1. SiO2(101) (α-cristobalite, single SiOH: 4.9 nm⁻²), Te atom (in C3H9ClSbSiTe; bonded to Si and Sb) of the adsorbed product of the step O-SbCl2* + Te(SiMe3)2 → O-SbCl(Te(SiMe3))* + SiMe3Cl (earlier: SbCl3 binds at O-H and loses Cl as HCl), adsorbed at a surface density of 0.61 × 10¹⁴ per cm²: PBEsol ΔSCF on r²SCAN+rVV10 geometries (remark: not checked against measurements; the product may have lower forms; less sure, as electrons probably drifted into a level that the hole pulls down) core-level Te 3d5/2 binding-energy shift (relative to Te bonded to 2 Si in gaseous Te(SiMe3)2) 0.05 eV